With r²SCAN+rVV10, we obtain for the reaction AsH3(g) + Cl* → AsH2* + HCl(g) (exchange with a surface group; the molecule's H atom bonds to the surface group's Cl atom, and the rest of the molecule stays on the surface) at a surface Ga atom on otherwise clean GaAs(111)A-(2×2) (adjacent As-H group, surface supercell of 1.66 nm²) (remark: not checked against measurements) a precursor-state adsorption energy before reaction (negative = bound) of -0.57 eV, an energy change on going from the separated reactants to the separated products of 0.98 eV, a reaction energy from separated reactants to adsorbed products, before desorption of 0.52 eV and a product desorption energy of 0.46 eV.
Calculations on the reaction O-BCl2* + H2O2 → O-BCl(OOH)* + HCl (co-reactant's ligand exchange; following O-H* + BCl3 → O-BCl2* + HCl; the grafted B is bonded to one O of the surface) on (101)-oriented alpha-cristobalite SiO2 with a silanol number of 4.9 OH/nm2 (all single silanols) (1.63 nm² supercell) with transition-state theory on HSE06-D3(BJ)//r²SCAN+rVV10 with a CCSD(T) cluster correction (remark: r2SCAN+rVV10 missed its lab check on barriers) yield a common logarithm of the reaction rate in s⁻¹ per open site under 1 Torr of reactant gas at 100 °C of 3.6, a common logarithm of the reaction rate in s⁻¹ per open site under 1 Torr of reactant gas at 200 °C of 2.7, a common logarithm of the reaction rate in s⁻¹ per open site under 1 Torr of reactant gas at 300 °C of 2.1, a common logarithm of the reaction rate in s⁻¹ per open site under 1 Torr of reactant gas at 400 °C of 1.8, a log10(k/s⁻¹) from the adsorbed state at 100 °C of 6.8 and a log10(k/s⁻¹) from the adsorbed state at 200 °C of 8.0.
With TASK on r²SCAN+rVV10 geometries, we obtain for a short-circuited stack of SrO-terminated SrRuO3(001) bottom electrode, tetragonal P4mm BaTiO3 (001) film and Pt(001) top electrode (17 cation layers ending in TiO2, cubic perovskite SrRuO3 and fcc Pt coherently strained to the film, ideal abrupt interfaces, single-domain, P ↓) (remark: the same calculation in HSE06 missed its lab check; sensitive to spin; a band edge is near the Fermi level in r2SCAN+rVV10, so carriers may spill into the film) a Schottky barrier for electrons ΦBn (P away from the contact) of 0.53 eV, an electron barrier height for polarization directed toward the interface of 0.29 eV, a hole SBH at the interface on the tail side of the polarization vector of 2.09 eV and a hole SBH at the interface on the head side of the polarization vector of 2.33 eV.
With RPBE, we obtain for lateral Mg transport along the coincidence interface of the (111) face of Cu with the Si-terminated (111) face of 3C-SiC (surface cell ratio 13:9, misorientation 13.9°, ε1 = -1.4% and ε2 = -1.4% in SiC) (remark: the same calculation in r2SCAN missed its lab check; an idealized interface) a substitutional magnesium energy relative to the most stable magnesium state there of 0.00 eV and a relative stability of the Mg_Cu–V_Cu pair (energy above the most stable Mg state there) of 0.72 eV.
Calculations on B on C's site next to Cl on C's site in 4H-SiC [P63mc] (4H polytype, charge +1, spin 1/2, on the hexagonal site of C and the quasi-cubic site of C, about Cs symmetry, nucleus: Si with 4 C at 1.88 to 1.91 Å and 1 Si at 2.62 Å, 2.62 Å from the atom with the most spin, mean of 2 alike) with r²SCAN on HSE06 geometries (remark: the isotropic part lacks core polarization) yield an isotropic hyperfine interaction with the ²⁹Si nucleus of -21.4 MHz and an axial component b of the ²⁹Si hyperfine tensor (A∥ = a + 2b) of -0.81 MHz.
Calculations on the band of the symmetric stretch of H bonded to Ru and Si (mixed with the antisymmetric stretch of H bonded to Ru and Si; one mode per cell) at the reacting site after the step Si-H* + Ru(EtCp)(dmpd) → Si-Ru(EtCp)* + Hdmpd (dmpd = 2,4-dimethylpentadienyl) on H-terminated Si(100)-(2×1) (one H per dimer atom) (cell area 1.2 nm²) with PBEsol (remark: not checked against measurements; the product may have lower forms) yield an IR intensity per cell with the field normal to the surface of 5.2 km/mol.
Calculations on SeOF2(s) (molecular crystal, space group Pca21, 4 formula units per primitive cell) with rev-vdW-DF2 (remark: this method missed its lab check on differences between like compounds; the crystal's bond lengths may be wrong, to judge by measurements; this functional's sublimation energies depend on the pseudopotentials) yield a sublimation energy excluding zero-point and thermal contributions of 66.7 kJ mol⁻¹, a latent heat of sublimation at 298 K of 62.0 kJ mol⁻¹, a cohesive energy of the crystal relative to unrelaxed molecules of 76.6 kJ mol⁻¹ and a monomer relaxation energy E(optimized) − E(crystal geometry) of -9.9 kJ mol⁻¹.
Calculations on the reaction N(surface) + O2(g) → 2 O(surface) + 1/2 N2(g) on initially clean (100) surface of cubic TaN after 5.2 N per nm² were each replaced by 2 O (0.77 nm² surface cell) with rev-vdW-DF2//r²SCAN+rVV10 (remark: not checked against measurements; a rebuilt layer, which a real surface needn't reach; the slab may be too thin; the starting surface has a lower form) yield a mean energy change of the reaction on going from zero to this coverage of -6.89 eV.
With PBE0-D3(BJ) on r²SCAN+rVV10 geometries, we obtain for the reaction Ge-S + NH3 → Ge-NH2 + H-S of one molecule with one Ge-S bond in non-crystalline GeS2 (single typical site: bond length 2.23 Å, Ge under attack with 4 S neighbors, departing S with 2 Ge neighbors and a bond angle of 109°) (remark: a learned potential made the glass) a calculated Eg (Γ point, unreacted cell without the molecule) of 2.79 eV, a calculated Γ-point band gap of the supercell in the pre-reaction complex of 2.85 eV and a calculated product-state energy gap of the cell at the Gamma point of 3.05 eV.
With optB88-vdW//rev-vdW-DF2, we obtain for the reaction Ru(C2H5)Cp(CO)2* → Ru(CH3CH)Cp(CO)2* + H* on Ru(10-15) precovered with 1.8 (Cp) per nm² (surface cell area 1.69 nm²) (remark: the same calculation in rev-vdW-DF2 missed its lab check on clean surfaces' barriers; the barrier may be far too high, as the path may not begin at the reactant's lowest pose; it binds differently on the clean surface) a transition-state energy relative to that on the clean surface, both referenced to the gas phase of -0.04 eV.
With PBE0-D3(BJ)/SMD//B3LYP-D4 with 12 explicit outer waters, we obtain for the acid dissociation [Zn(C10H13N2O8)]⁻ ⇌ [Zn(C10H12N2O8)]²⁻ + H⁺ in aqueous solution (ligand, in any protonation state: ethylenediaminetetraacetate) (remark: the same calculation in ωB97M-V/SMD missed its lab check; the method's mean absolute error on like measurements is 2.2 log units) a negative base-10 logarithm of the acid dissociation constant at 25 °C of 4.7.
Calculations on the gas-phase dissociation SbCl3(NHMe2) → SbCl2(NHMe2) + Cl with r²SCAN-D4//ωB97X-D3(BJ) (remark: not checked against measurements) yield a ΔE_diss(0 K) of 3.51 eV.